{"formula": "SrAu2Se2", "sg": "I4_1/amd, No. 141", "xc": "HSE06", "theoretical band gap [eV]": 2.27}
{"formula": "Y3Sc5S8", "sg": "R-3m, No. 166", "xc": "HSE06", "theoretical band gap [eV]": 0.00}
{"formula": "Ba2NCl", "sg": "R-3m, No. 166", "xc": "HSE06", "theoretical band gap [eV]": 1.89}
{"formula": "Ba3Se4I2", "sg": "C2/c, No. 15", "xc": "HSE06", "theoretical band gap [eV]": 2.53}
{"formula": "KZnScS3", "sg": "Cmcm", "xc": "r²SCAN", "theoretical band gap [eV]": 2.43}
{"formula": "trirutile copper(II) tantalate", "xc": "HSE06", "theoretical band gap [eV]": 2.24, "experimental value": "CuTa2O6 (phase not stated): band gap 2.4 eV"}
{"formula": "Tl2Pb2OsO6", "sg": "C2/m, No. 12", "xc": "HSE06", "theoretical band gap [eV]": 0.00}
{"formula": "SrZnOSe", "sg": "P2_12_12_1, No. 19", "xc": "r²SCAN", "theoretical band gap [eV]": 2.77}
{"formula": "BaAg2CuF6", "sg": "P2_1/c, No. 14", "xc": "HSE06", "theoretical band gap [eV]": 3.66}
{"formula": "CeZn2", "sg": "Imma, No. 74", "xc": "r²SCAN", "theoretical band gap [eV]": 0.00}
{"formula": "PrTeCl", "sg": "P4/nmm, No. 129", "xc": "HSE06", "remark": "4f levels left out", "theoretical band gap [eV]": 1.01}
{"formula": "RbAg5F8", "sg": "C2/m, No. 12", "xc": "HSE06", "theoretical band gap [eV]": 0.20}
{"formula": "AgZrCl5", "sg": "C2/c, No. 15", "xc": "HSE06", "theoretical band gap [eV]": 3.71}
{"formula": "Tl2TiCl2F4", "sg": "C2/m, No. 12", "xc": "HSE06", "theoretical band gap [eV]": 3.77}
{"formula": "Na8P8O24·6H2O", "sg": "P-1, No. 2", "xc": "r²SCAN", "theoretical band gap [eV]": 5.63}
{"formula": "TlMnH2Cl8", "sg": "C2/m, No. 12", "xc": "HSE06", "theoretical band gap [eV]": 2.19}
{"formula": "Cr2(PO4)Br", "sg": "P21/c", "xc": "HSE06", "theoretical band gap [eV]": 3.56}
{"formula": "CsNiNpSe3", "sg": "P2_1/m, No. 11", "xc": "HSE06", "theoretical band gap [eV]": 0.00}
{"formula": "Hg5I2", "sg": "C2/m, No. 12", "xc": "HSE06", "theoretical band gap [eV]": 0.63}
{"formula": "LaMnF7", "sg": "P2_1/c, No. 14", "xc": "HSE06", "theoretical band gap [eV]": 5.38}
{"formula": "MgAu2", "sg": "C2/m, No. 12", "xc": "HSE06", "theoretical band gap [eV]": 0.00}
{"formula": "Rb2SrMnF6", "sg": "Fm-3m, No. 225", "xc": "r2SCAN+U", "theoretical band gap [eV]": 3.63}
{"formula": "MgV2O4", "sg": "Cm", "xc": "r2SCAN+U", "theoretical band gap [eV]": 1.30}
{"formula": "In2GeS4", "sg": "C2/m, No. 12", "xc": "HSE06", "theoretical band gap [eV]": 1.15}